Computed values

| Formula | Case | Method | Remark | Energy relative to AbA BcB stacking [meV per unit cell] | Interlayer spacing between the facing atomic planes [Å] |
|---|---|---|---|---|---|
| bilayer of H-WSTe (Te-W-S from the bottom) on WSe2 midway between AbA BcB and AbA CaC stacking | bottom-up stacking notation, uppercase anions, strained into a commensurate 1×1 cell | optB86b-vdW | not checked against measurements; sensitive to the choice of valence shells | 11.32 | 3.511 |
| a parallel bilayer of WS2 in AbA AbA stacking | sites lettered from the bottom, anions in capitals | r2SCAN+rVV10 | not checked against measurements | 65.63 | 3.724 |